r²SCAN+SOC predicts that monoclinic CdPb2SeSTe in Cm, no. 8 has a conduction-band effective mass of 0.25 m_0.
r2SCAN predicts that rhombohedral ordered Cd0.2Zn0.8Se0.2Te0.8 in R3m, no. 160 has a conduction-band effective mass of 0.12 m_0.
PBEsol predicts that monoclinic Na3KRb2F6 in C2, no. 5 has a conduction-band effective mass of 0.53 m_0.
mTASK gives trigonal ordered ZnS0.25Se0.5Te0.25 in P3m1, no. 156 a conduction-band effective mass of 0.20 m_0.